Formula & Symmetry & Method & Result \\
\hline
NbCu3 & P4/mmm & PBEsol & calculated band gap 0.0 eV \\
BaSr2In & I4/mmm & r²SCAN+SOC & formation energy -0.3 eV/atom \\